Simulation summary

crystal, space group, case, theory, computed band gap [eV]
Y2PdSe (11-20), "R-3m, No. 166", 5.9 Å thick layer, DFT (r2SCAN), 0.00